Computed values

crystal & symmetry & system & method & remark & result \\
\hline
NiPtRuSi3 & R3m, No. 160 & - & GGA-PBEsol & - & E$_{form}$ -0.33 eV atom⁻¹ \\
tetragonal ZrIr$_2$Ga & P4/mmm, #123 & - & vdW-DF3-opt1 & - & density of states within about 0.2 eV of the Fermi energy 0.347 states/eV per atom \\
hexagonal CoMoN$_2$ & P6$_3$mc, #186 & - & PBEsol+SOC & - & density of states within about 0.2 eV of the Fermi energy 0.934 states/eV per atom; highest spin magnetic moment among all atomic sites 2.045 μB; maximum magnitude of the site-projected orbital moment 0.143 μB \\
Ti3NbPt2 & P4/mmm & - & PBEsol+DMFT & - & maximum PM-phase persistent d-shell moment 0.206 μB; largest instantaneous d-shell moment m$_{inst}$ 1.761 μB; mass enhancement m*/m 1.163 \\
monoclinic CsGaSe$_2$ & C2/c, #15 & - & mTASK & doubtful & conduction-band effective mass 1.04 m0 \\
monoclinic Ru$_2$Ti$_2$CN & Pm, #6 & - & WC & - & density of states within about 0.2 eV of the Fermi energy 0.679 states/eV per atom \\
Ca2LaAgF8 & I4/mmm & - & PET-MAD-S 1.6 (machine-learned potential) & - & lowest Γ-point phonon frequency excluding acoustic modes (imaginary reported as negative) 96.81 cm-1 \\
IrPtSi2 & Pmc21 & - & vdW-DF-cx & - & E$_{form}$ -0.70 eV atom⁻¹ \\
tetragonal CaOs$_2$Al$_3$ & P4/mmm, #123 & - & HSE06 hybrid DFT & - & stiffness matrix element C33 142.7 GPa; stiffness matrix element C44 84.97 GPa; Voigt-Reuss-Hill Poisson ratio ν$_{VRH}$ 0.217; longitudinal sound velocity v$_l$ (polycrystalline) 5.253 km s⁻¹; transverse elastic wave velocity in the polycrystal 3.158 km s⁻¹; Debye temperature from elastic wave velocities 408.4 K \\
trigonal BaSr$_2$TiSn$_2$O$_9$ & P3m1, #156 & - & rigid-ion Morse (force field) & - & atomic volume 13.2 Å^3/atom \\
Ga3AlPAs3 & P3m1 & +1% biaxial strain in the (0001) plane & HSE06 hybrid DFT & - & calculated minimum direct band gap 1.475 eV; strain energy 2.473 meV/atom; average in-plane stress (tensile positive) 1.749 GPa \\
tetragonal Ta$_3$Nb$_4$ & I4/mmm, #139 & - & PET-OMat-S (machine-learned potential) & - & stiffness matrix element C44 5.88 GPa; Voigt-Reuss-Hill Poisson ratio ν$_{VRH}$ 0.461; longitudinal sound velocity v$_l$ (polycrystalline) 4.049 km s⁻¹; transverse elastic wave velocity in the polycrystal 1.095 km s⁻¹; Debye temperature from elastic wave velocities 141.2 K \\
orthorhombic Sc$_3$GaO & Pmmm, #47 & - & AM05 & - & atomic volume 16.4 Å^3/atom \\
K2HfF4Br2 & C2/m & - & DFT-LDA & doubtful: it includes the strain energy of another functional's geometry & E$_{form}$ -3.08 eV atom⁻¹ \\
Bi4SeS3Te2 & Pm & - & SevenNet-l3i5+D3(BJ) (machine-learned potential) & - & Hill shear modulus 13.22 GPa; Young's modulus (Voigt–Reuss–Hill average) 34.24 GPa; ω$_{max}$(Γ) of the simulation cell 232.3 cm-1; enthalpy of mixing ΔH$_{mix}$ from the R$\bar{3}$m end members Bi$_2$Se$_2$Te and Bi$_2$S$_2$Te 0.979 meV/atom; Voigt-Reuss-Hill Poisson ratio ν$_{VRH}$ 0.295 \\
Sn2S3Te & C2/m & - & rVV10 & - & atomic volume 26.2 Å^3/atom \\
MgAl2Te4 & R-3m & - & PBEsol+D3 & doubtful & conduction-band effective mass 0.13 m0 \\
rhombohedral LaIrAs$_2$ & R$\bar{3}$m, #166 & - & HSE06 hybrid DFT & doubtful: it includes the strain energy of another functional's geometry & E$_{form}$ -1.12 eV atom⁻¹ \\
orthorhombic AgCNTe & Pnnm, #58 & - & evGW0@r2SCAN & - & calculated minimum direct band gap 3.343 eV \\
tetragonal Ba$_2$Bi$_2$O$_5$ & P4/mmm, #123 & - & r2SCAN meta-GGA & - & E$_{form}$ -2.00 eV atom⁻¹ \\
Ba2CuNiGe6 & Amm2 & - & MACE-MPA-0 (machine-learned potential) & - & atomic volume 21.5 Å^3/atom \\
Rb3AsSe4 & I-43m & - & GGA-PBEsol & doubtful & ⟨ε$_∞$⟩ 4.595; zero-frequency electronic refractive index (directional average) 2.144 \\
trigonal Fe$_2$Co$_3$Sn & P$\bar{3}$m1, #164 & - & optB88-vdW & - & density of states within about 0.2 eV of the Fermi energy 1.251 states/eV per atom; spin polarization near E$_F$ -70.74 %; highest spin magnetic moment among all atomic sites 2.802 μB \\
hexagonal HfTe & P$\bar{6}$m2, #187 & under 2 GPa pressure & r2SCAN meta-GGA & - & atomic volume 23.0 Å^3/atom \\
LaYV2O8 & I-4 & -3% biaxial strain in the (100) plane, other dimensions held & r2SCAN meta-GGA & - & lowest Γ-point phonon frequency excluding acoustic modes (imaginary reported as negative) 108.8 cm-1; ⟨ε$_∞$⟩ 4.708; zero-frequency electronic refractive index (directional average) 2.170 \\
rhombohedral Mg$_2$BiS & R$\bar{3}$m, #166 & - & GGA-PBEsol & - & E$_{form}$ -0.78 eV atom⁻¹ \\
4H-ZnS & - & ε$_{biax}$ = +3.6% in the (0001) plane, all other strains zero & GGA-PBEsol & - & strain energy 25.84 meV/atom; average in-plane stress (tensile positive) 5.758 GPa \\
rhombohedral Mg$_2$Cd$_2$ZnTe$_5$ & R3m, #160 & - & DFT-LDA & doubtful: it includes the strain energy of another functional's geometry & E$_{form}$ -0.53 eV atom⁻¹ \\
Cd2Mg5S7 & R3m & - & HSE06 hybrid DFT & - & calculated band gap 3.30 eV \\
tetragonal AgAuAl$_2$Se$_4$ & I$\bar{4}$, #82 & - & r2SCAN meta-GGA & - & E$_{form}$ -0.65 eV atom⁻¹ \\
trigonal Hf$_2$S & P$\bar{3}$m1, #164 & - & HSE12s & - & atomic volume 19.3 Å^3/atom \\
orthorhombic W$_3$MoCo$_2$ & Fmm2, #42 & - & PET-OMat-S (machine-learned potential) & - & lowest Γ-point phonon frequency excluding acoustic modes (imaginary reported as negative) 113.0 cm-1 \\